First-principles data

Formula & Symmetry & Case & Functional & Remark & Result \\
\hline
In₃GaP₂Sb₂ & C2, monoclinic & under biaxial strain of +1% in the (100) plane & r2SCAN+D4 & - & calculated lowest direct bandgap 0.420 eV \\
Ca₂RhAgGa & Imm2, orthorhombic & - & DFT (PBEsol) & - & wavenumber of the lowest-lying optical phonon at the Brillouin zone centre (negative if imaginary) 86.97 cm⁻¹ \\
MgZn₄Se₂Te₃ & R3m, rhombohedral & uniaxial strain ∥ [1-100]: +1% & DFT (PBEsol) & - & wavenumber of the lowest-lying optical phonon at the Brillouin zone centre (negative if imaginary) 25.99 cm⁻¹ \\
ZrV₂CuN & P4/mmm, tetragonal & at the lattice parameters of ZrTi₂CuN & PET-OMAD-S (machine-learned potential) & without LO-TO splitting & highest Γ-point phonon frequency 642 cm⁻¹ \\
La₂TaNb₃Co₄ & C222, orthorhombic & - & BLYP & doubtful: it includes the strain energy of another functional's geometry & formation energy from the elements -0.13 eV/atom \\
In₂Ga₂PAs₃ & P3m1, trigonal & uniaxial strain ∥ [0001]: +3.6% & DFT (PBEsol) & without LO-TO splitting & highest Γ-point phonon frequency 304 cm⁻¹ \\
BaGa2Si2 & P-3m1 & on the lattice of BaAl2Si2 & DFT (PBEsol) & - & ρ_0λ along c 50.13 10⁻¹⁶ Ω m² \\
Hf₂Nb₂CN₃ & P4mm, tetragonal & - & PET-OMAD-S (machine-learned potential) & without LO-TO splitting & highest Γ-point phonon frequency 678 cm⁻¹ \\
MgCdZn₂Te₄ & P-4m2, tetragonal & - & PET-OMat-S (machine-learned potential) & - & wavenumber of the lowest-lying optical phonon at the Brillouin zone centre (negative if imaginary) 37.37 cm⁻¹; average lattice thermal conductivity at 300 K 6.010 W/mK; lattice thermal conductivity κ_⊥ (normal to c) at 300 K 6.689 W/mK; c-axis lattice thermal conductivity at 300 K 4.653 W/mK; average lattice thermal conductivity of the isotopically pure crystal at 300 K 6.169 W/mK \\
Bi₂S₂Te & C2/m, monoclinic & uniaxial strain ∥ [100]: +1.5% & HSE06+D3(BJ) & - & wavenumber of the lowest-lying optical phonon at the Brillouin zone centre (negative if imaginary) 47.67 cm⁻¹ \\
ScMnCuPt & F-43m, cubic & - & MACE-MPA-0 (machine-learned potential) & without LO-TO splitting & highest Γ-point phonon frequency 226 cm⁻¹ \\
scheelite LuNbO4 & I41/a & - & HSE06 hybrid DFT & doubtful: it includes the strain energy of another functional's geometry & formation energy from the elements -3.26 eV/atom \\